Calculated properties

Q: What does DFT-r2SCAN give for the (100) surface of YRuO3 (Pnma) (ending in 2 O over Y, from the bulk band edges)?
A: The ionization energy is 4.48 eV.

Q: What does r2SCAN with HSE06 band edges give for a C-site vacancy in Ho2Si4CN6 (P2_1/c, No. 14) (remark: further charges may be stable; 4f levels left out)?
A: The transition level above valence band (-3/-4) is 4.37 eV and the transition level below conduction band (-3/-4) is 0.05 eV.

Q: What does DFT-HSE06 give for the (0 0 1) Ag2CdZn3Ga2S8 surface (P1, No. 1) (outermost layer AgGaS2, subsurface S, from the bulk band edges)?
A: The electron affinity is 3.90 eV.

Q: What does DFT-r2SCAN give for the (1 1 0) Cu2Al2TeSe3 surface (C2, No. 5) (outermost layer Cu, subsurface Se, from the bulk band edges)?
A: The ionization energy is 5.09 eV.

Task: estimate the r2SCAN with HSE06 band edges result for a S-site vacancy in MgZn3S4 (I-42m, No. 121).
Answer: unpaired electrons (charge +2) 0.00, unpaired electrons (charge 0) 0.00, unpaired electrons (charge -1) 1 and unpaired electrons (charge -2) 0.00

Q: What does r2SCAN+rVV10 give for the (110) surface of LaAuSe2 (Pbcm) (ending in 2 Se over LaSe)?
A: The tensile surface stress averaged over directions is 0.1 N/m.

Task: estimate the r2SCAN with HSE06 band edges result for As substituting for Se in scandium(III) selenide (C2/m, No. 12) (8j, frac. coords. 0.25 0.34 0.76).
Answer: transition level above valence band (0/-1) 0.37 eV and transition level below conduction band (0/-1) 1.03 eV

Q: What does DFT-HSE06 give for the (210) surface of Zn2SiO4-III (Pnma) (ending in O over Zn and O, from the bulk band edges)?
A: The ionization energy is 8.58 eV.

Task: estimate the r2SCAN+rVV10 result for the (100) surface of C14H14MnN10 (P21/c) (ending in H (out of HN) over C, N, H, C, C, H, H, C, C, H, C, C, H, H, N, N, H, H, C, C, H, C, C, H, H, C, C, H, N, C, N, N, HN and Mn, from the bulk band edges).
Answer: ionization energy 4.49 eV

Q: What does DFT-r2SCAN give for the (001) surface of Rh2VSn (I4/mmm) (ending in VSn over 2 Rh and, on the other side, ending in 2 Rh over VSn)?
A: The mean surface energy is 2.02 J/m² and the mean tensile surface stress averaged over directions is 2.8 N/m.

Task: estimate the DFT-r2SCAN result for Sc12Ni6Ge (Im-3).
Answer: nearest neighbours (Ni–Ni) 2.37 Å, nearest neighbours (Sc–Ni) 2.43 Å and nearest neighbours (Sc–Ge) 3.14 Å

Q: What does DFT-r2SCAN give for Y2OS2 (P21/c)?
A: The formation energy is -2.95 eV per atom.

Task: estimate the DFT-HSE06 result for PbCd2Br6 (C2/m).
Answer: theoretical layer band gap 4.24 eV

Task: estimate the DFT-r2SCAN result for the (10-10) CaHg2 surface (P6/mmm, No. 191) (outermost layer Hg, subsurface Ca).
Answer: tensile surface stress averaged over directions 0.5 N/m

Q: What does r2SCAN with HSE06 band edges give for C on As's site in GaAl2As3 (Cc) (site 4a at 0.37 0.25 0.63, in the growth that favours it most)?
A: The formation energy with Fermi level in mid gap is 1.05 eV.

Q: What does DFT-r2SCAN give for Nb on Mo's site next to a vacancy of Mo in 2H-MoS2 (P63/mmc)?
A: The transition level above valence band (0/-1) is -0.11 eV and the transition level above valence band (-1/-2) is 0.44 eV.